Calculated properties

Within PBEsol, orthorhombic AuPdAgIn (Pmmm) is found to have a vt (polycrystal) of 1.614 km/s and a θD from the mean sound velocity of 211.4 K. triclinic RbScGeBr₃Cl₃ (P1) was studied in PET-OMat-S (machine-learned potential), where its vt (polycrystal) equals 1.267 km/s and its θD from the mean sound velocity equals 129.3 K. orthorhombic AgPtCuAl (Pmmm) was studied in HSE06, where its vt (polycrystal) equals 1.932 km/s and its θD from the mean sound velocity equals 265.6 K. tetragonal Ca₄Mg₄SnGe₃ (I4mm) was studied in PBEsol, where its vt (polycrystal) equals 3.099 km/s and its θD from the mean sound velocity equals 353.1 K. Within GFN1-xTB (tight binding), GaB4N3P2 (Imm2) is found to have a vt (polycrystal) of 3.610 km/s and a θD from the mean sound velocity of 568.0 K. orthorhombic RuW₃O₈ (Immm) was studied in PBEsol, where its vt (polycrystal) equals 3.508 km/s and its θD from the mean sound velocity equals 527.3 K. monoclinic LiCu₂VSe₂S₂ (P2) was studied in LDA, where its vt (polycrystal) equals 1.777 km/s and its θD from the mean sound velocity equals 215.9 K. tetragonal Co₃Al₂Si (P4/mmm) was studied in PBEsol, where its vt (polycrystal) equals 4.034 km/s and its θD from the mean sound velocity equals 602.0 K. rhombohedral ordered Ba₀.₂₅Ca₀.₇₅Si₂ (R32) was studied in PBEsol, where its vt (polycrystal) equals 2.922 km/s and its θD from the mean sound velocity equals 348.1 K. orthorhombic Pb₂HfTiO₆ (Imm2) was studied in r²SCAN, where its vt (polycrystal) equals 2.478 km/s and its θD from the mean sound velocity equals 340.9 K. tetragonal MgBe₂HgTe₄ (P4̄2m) was studied in PBEsol, where its vt (polycrystal) equals 1.939 km/s and its θD from the mean sound velocity equals 213.9 K. CoPt3Si8 (Pm-3m) was studied in PET-OMat-S (machine-learned potential), where its vt (polycrystal) equals 1.857 km/s and its θD from the mean sound velocity equals 252.2 K. trigonal BeZn₅O₆ (P31m) was studied in PET-OMat-S (machine-learned potential), where its vt (polycrystal) equals 3.148 km/s and its θD from the mean sound velocity equals 468.2 K. orthorhombic ZrRhPdAu (Pmmm) was studied in SOGGA, where its vt (polycrystal) equals 2.789 km/s and its θD from the mean sound velocity equals 369.6 K. orthorhombic MnReAl₁₀ (Imm2) was studied in PET-OMat-S (machine-learned potential), where its vt (polycrystal) equals 4.037 km/s and its θD from the mean sound velocity equals 542.1 K. Within PBEsol, tetragonal Ti₄Nb₃MoN₄ (I4mm) is found to have a vt (polycrystal) of 3.406 km/s and a θD from the mean sound velocity of 493.9 K.